Ag₂HBr (P4/nmm, tetragonal) by PET-MAD-S 1.6 (machine-learned potential) (remark: doubtful: it relaxed to a cell whose proportions differ from the given one's by over 8%) => volume 17.9 Å³/atom
Cd₂PCl (P4mm, tetragonal) by PBE => computed band gap 1.16 eV